First-principles data

- GdTi0.25Sc0.75O3 (space group Pnma), random alloy: r2SCAN+U average magnitude of the local Gd spin moment (atomic spheres) 6.84 μB, average magnitude of the local Ti spin moment (atomic spheres) 0.66 μB
- LaTi0.875Sc0.125O3 (space group Pnma), random alloy: r2SCAN+U average magnitude of the local Ti spin moment (atomic spheres) 0.65 μB
- V1.25Ru0.75O5 (space group Pmmn), random alloy: r2SCAN+rVV10 average magnitude of the local Ru spin moment (atomic spheres) 0.48 μB
- Mg0.25Mn0.75V2O4 (space group I41/a), random alloy: r2SCAN+U average magnitude of the local Mn spin moment (atomic spheres) 4.02 μB, average magnitude of the local V spin moment (atomic spheres) 1.51 μB